Calculations on AgAuCl4 (C2/c) (-2% biaxial strain in the (001) plane) with HSE06+D3(BJ) (remark: without LO-TO splitting) yield a maximum zone-center phonon frequency (no LO-TO splitting) of 369 cm-1.
Calculations on ZnBeTe2 (#160) ((0001)-plane biaxial strain: +1.5%) with PET-OMAD-S (machine-learned potential) yield an elastic strain energy of 3.923 meV atom⁻¹ and a mean in-plane stress (negative in compression) of 1.631 GPa.